compound	space group	functional	spontaneous polarisation [μC/cm²]
ZnTe	F-43m	r²SCAN+rVV10, at 0 K, by one route	0
Al1 Ga1 O3	Pna21	r²SCAN+rVV10, at 0 K, by one route	22.0
Al1 Cu1 Mg2 Se4	I-42m	r²SCAN, at 0 K, by one route	0
Ga1 O3 Sc1	Pna21	r²SCAN+rVV10, at 0 K, by one route	22.1